Calculated properties

Within r2SCAN on r2SCAN+rVV10 geometries, a surface Ru atom (bonded to H, O and 9 Ru, and to B of the adsorbate; 1.0 Å below the adsorbate-free surface's top heavy atom; one of 2 alike) beside reacted B2H6 (split into B2H5 (on Ru) and H (on Ru)) on (0001) face of ruthenium with 25% of its hcp hollows filled by oxygen in a 2×2 superstructure (surface concentration Γ = 0.99 nm⁻²) (remark: other products may be lower) is found to have a Bader charge of Ru (ground state) of 0.27 e and a Bader charge of Ru (with the core hole, counting its charge) of -0.05 e.